DFT results

monoclinic RuFeCs$_4$O$_6$ (space group C2) / PBEsol with ACBN0's U's / mean Hubbard parameter U for the p states of the most electronegative anion (ACBN0): 4.7 eV
K6ScHf2Te6Cl3 (space group P-31m) / r2SCAN+rVV10 / formation energy: -1.55 eV per atom